Q: What does HSE06 on r2SCAN geometries give for the recoil ejection of HfF from the surface of a-HfO₂ with 6.7 OH per nm², modified by swapping OH for F at 5.0 per nm² (kick along the outward normal to the group HfF as a whole with ligands that it shared with its neighbours, which has 5 Hf-O and 1 F-Hf bonds to the surface and whose Hf lies 4.36 Å below the highest atom, 1.19 nm² cell at 0 K) (remark: not checked against measurements; a learned potential made the glass)?
A: The frozen-geometry removal energy E_rem of neutral HfF is 19.84 eV.

Task: estimate the RPBE on r2SCAN geometries result for the recoil ejection of SiH2F from the surface of Si(110), with one H on each top Si atom, then modified (added HF: 3.2 per nm²) (kick along the outward normal to the group SiH2F as a whole, which has 1 Si-Si bond to the surface and whose Si lies 0.95 Å below the highest atom, 1.25 nm² cell at 0 K) (remark: the same calculation in r2SCAN missed its lab check on differences between elements' cohesive energies).
Answer: frozen-geometry removal energy E_rem of neutral SiH₂F 2.65 eV

Q: What does RPBE on r2SCAN geometries give for the recoil ejection of H2O from the surface of α-cristobalite SiO₂(101) (4.9 single Si–OH per nm²) modified with HCl at 0.6 nm⁻² (kick along the outward normal to the group H2O as a whole, which has no covalent bonds to the surface and whose O lies 0.34 Å below the highest atom, 1.63 nm² cell at 0 K) (remark: not checked against measurements)?
A: The frozen-geometry removal energy E_rem of neutral H₂O is 0.40 eV.

Task: estimate the RPBE on r2SCAN geometries result for the recoil ejection of ZnF from the surface of rearranged form of fluorinated wurtzite ZnO(10-10), with F (kick along the outward normal to the group ZnF as a whole with ligands that it shared with its neighbours, which has 3 Zn-F, 1 Zn-O and 1 F-Zn bonds to the surface and whose Zn lies 1.34 Å below the highest atom, 1.34 nm² cell at 0 K) (remark: not checked against measurements).
Answer: frozen-geometry removal energy E_rem of neutral ZnF 5.94 eV